Simulation summary

Task: estimate the r2SCAN result for Ba5Pt2O9 in P321.
Answer: mean phonon frequency (Ba) 102 cm-1, mean phonon frequency (Pt) 188 cm-1 and mean phonon frequency (O) 377 cm-1

Q: What does r2SCAN give for MgCu2Se2 in No. 166?
A: The mean phonon frequency (Cu) is 103 cm-1, the mean phonon frequency (Mg) is 212 cm-1 and the mean phonon frequency (Se) is 144 cm-1.

Q: What does r2SCAN give for VTiCrSe4 in No. 8?
A: The mean phonon frequency (Cr) is 207 cm-1, the mean phonon frequency (Ti) is 205 cm-1, the mean phonon frequency (V) is 196 cm-1 and the mean phonon frequency (Se) is 159 cm-1.

Q: What does r2SCAN give for Pd5B2 in No. 15?
A: The mean phonon frequency (Pd) is 144 cm-1 and the mean phonon frequency (B) is 399 cm-1.

Q: What does r2SCAN give for ZnCs3H5 in No. 140?
A: The mean phonon frequency (Cs) is 50 cm-1, the mean phonon frequency (Zn) is 119 cm-1 and the mean phonon frequency (H) is 790 cm-1.

Q: What does r2SCAN give for WCrLa3O6S3 in No. 176?
A: The mean phonon frequency (La) is 122 cm-1, the mean phonon frequency (Cr) is 240 cm-1, the mean phonon frequency (W) is 197 cm-1, the mean phonon frequency (O) is 429 cm-1 and the mean phonon frequency (S) is 251 cm-1.

Task: estimate the r2SCAN result for TiBe12 in I4/mmm.
Answer: mean phonon frequency (Ti) 260 cm-1 and mean phonon frequency (Be) 517 cm-1

Q: What does r2SCAN give for CaMgAg in Pnma?
A: The mean phonon frequency (Ca) is 142 cm-1, the mean phonon frequency (Mg) is 186 cm-1 and the mean phonon frequency (Ag) is 80 cm-1.

Q: What does r2SCAN+U give for Ni7Sr9O21 in No. 167?
A: The mean phonon frequency (Sr) is 141 cm-1, the mean phonon frequency (Ni) is 310 cm-1 and the mean phonon frequency (O) is 415 cm-1.

Task: estimate the r2SCAN+rVV10 result for AuTlCl4 in No. 15.
Answer: mean phonon frequency (Tl) 38 cm-1, mean phonon frequency (Au) 115 cm-1 and mean phonon frequency (Cl) 181 cm-1

Q: What does r2SCAN+U give for NaFe3S2O14H6 in No. 5?
A: The mean phonon frequency (Na) is 84 cm-1, the mean phonon frequency (Fe) is 249 cm-1, the mean phonon frequency (H) is 1669 cm-1, the mean phonon frequency (S) is 680 cm-1 and the mean phonon frequency (O) is 478 cm-1.

Task: estimate the r2SCAN+rVV10 result for orthorhombic SnSe in No. 62.
Answer: mean phonon frequency (Sn) 90 cm-1 and mean phonon frequency (Se) 124 cm-1

Q: What does r2SCAN give for Fe5B3 in No. 140?
A: The mean phonon frequency (Fe) is 247 cm-1 and the mean phonon frequency (B) is 522 cm-1.

Q: What does r2SCAN give for Ac4O2S3F2 in P-3m1?
A: The mean phonon frequency (Ac) is 100 cm-1, the mean phonon frequency (O) is 323 cm-1, the mean phonon frequency (S) is 202 cm-1 and the mean phonon frequency (F) is 275 cm-1.

Q: What does r2SCAN give for LaCaNaH6 in No. 143?
A: The mean phonon frequency (Na) is 136 cm-1, the mean phonon frequency (Ca) is 184 cm-1, the mean phonon frequency (La) is 121 cm-1 and the mean phonon frequency (H) is 840 cm-1.

Task: estimate the r2SCAN+U result for Ni3Ba2O8 in No. 12.
Answer: mean phonon frequency (Ba) 110 cm-1, mean phonon frequency (Ni) 345 cm-1 and mean phonon frequency (O) 448 cm-1